We ran HSE06 on the (311) facet of cubic PtDySb (space group F-43m, #216) (a half layer of Dy termination above Sb, from the bulk band edges) (remark: 4f levels left out) and found that its electron affinity χ is 2.4 eV. We ran HSE06 on the (010) facet of monoclinic Al2Se3 (space group Cc, #9) (Al termination above AlSe3, from the bulk band edges) and found that its electron affinity χ is 3.4 eV. When the (001) facet of melilite-type V2ZnNa2O7 (2 Na termination above 2 O, from the bulk band edges) is calculated with r2SCAN, the electron affinity χ is 2.1 eV. When the (110) surface of SnV4S8 (space group F-43m) (ending in S (out of VS) over half a plane of S, V (out of VS), SnV2S4, VS, 2 S, VS and SnV2S4, from the bulk band edges) is calculated with r2SCAN, the electron affinity χ is 5.2 eV. When the (1-10) facet of triclinic C18H12F4MnN2O6 (space group P-1, #2) (a half layer of H termination above H, 2 O (out of CO2), F (out of CF), C (out of CH) and C, from the bulk band edges) is calculated with r2SCAN+rVV10, the electron affinity χ is 3.7 eV. When the (021) facet of orthorhombic SnPtSe (space group Pca21, #29) (a half layer of Se termination above Sn, Pt, Se and Sn, from the bulk band edges) is calculated with r2SCAN, the electron affinity χ is 4.6 eV. When the (010) surface of HfS3 (space group Cmcm) (ending in 2 S over Hf, from the bulk band edges) is calculated with HSE06, the electron affinity χ is 4.6 eV. When the (10-2) surface of MnFeF5 (space group C2/c) (ending in F over MnFeF3, from the bulk band edges) is calculated with r2SCAN+U, the electron affinity χ is 4.8 eV. When the (010) facet of monoclinic MoGd2O6 (space group C2/c, #15) (2 O termination above 2 O, 2 O and 3 Gd, from the bulk band edges) is calculated with HSE06, the electron affinity χ is 4.2 eV. When the (0001) facet of trigonal MnSr3Si2O8 (space group P-3m1, #164) (O termination above a half layer of Sr and Si, from the bulk band edges) is calculated with r2SCAN+U, the electron affinity χ is 1.2 eV. When the (010) surface of LaTaO4 (space group C2/c) (ending in 2 O over La, from the bulk band edges) is calculated with r2SCAN, the electron affinity χ is 2.5 eV. We ran r2SCAN+U on the (11-1) facet of monoclinic FeCuAg2F7 (space group C2/c, #15) (2 F termination above Ag2Fe (out of Ag3Fe) and F, from the bulk band edges) and found that its electron affinity χ is 5.1 eV. We ran r2SCAN on the (001) facet of monoclinic MgBa2B2S6 (space group C2/m, #12) (Ba termination above 2 S, from the bulk band edges) and found that its electron affinity χ is 2.6 eV. When the (1-11) facet of triclinic MoAgF6 (space group P-1, #2) (F termination above 2 F, from the bulk band edges) is calculated with r2SCAN+U, the electron affinity χ is 5.8 eV. When the (001) surface of Ca3MgTe4 (space group P4/mmm) (ending in CaTe over CaTe and CaTe, from the bulk band edges) is calculated with r2SCAN+rVV10, the electron affinity χ is 2.8 eV. When the (101) facet of stannite ZnCu2GeS4 (a half layer of Zn termination above S, from the bulk band edges) is calculated with HSE06, the electron affinity χ is 4.0 eV. We ran HSE06 on the (101) facet of stannite InZn2CuSe4 (a half layer of Cu termination above Se, from the bulk band edges) and found that its electron affinity χ is 4.4 eV. When the (110) surface of MgHg3Se4 (space group I-42m) (ending in MgHgSe2 over Hg2Se2, from the bulk band edges) is calculated with r2SCAN+rVV10, the electron affinity χ is 5.4 eV. When the (01-12) facet of 15R-ZnS (a half layer of Zn termination above S, Zn and S, from the bulk band edges) is calculated with HSE06, the electron affinity χ is 3.4 eV. As measured, ZnS (zincblende, F-43m) has an electron affinity of 3.9 eV. We ran HSE06 on the (10-10) facet of trigonal ZnMgO2 (space group P3m1, #156) (MgO termination above ZnO, from the bulk band edges) and found that its electron affinity χ is 2.5 eV. When the (0001) facet of trigonal Ce2N2Se (space group P-3m1, #164) (a half layer of Se termination above Ce, from the bulk band edges) is calculated with r2SCAN, the electron affinity χ is 5.3 eV. We ran HSE06 on the (001) facet of monoclinic Nb3LaO9 (space group P21/m, #11) (2 O termination above La, from the bulk band edges) and found that its electron affinity χ is 3.3 eV. When the (001) facet of triclinic Mo6NaCl13 (space group P-1, #2) (Cl termination above Cl and Cl, from the bulk band edges) is calculated with r2SCAN+U+rVV10, the electron affinity χ is 3.4 eV. When the (10-12) facet of trigonal Sr3Te2Se (space group P-3m1, #164) (Sr3Te2Se termination above Sr3Te2Se, from the bulk band edges) is calculated with HSE06, the electron affinity χ is 2.4 eV.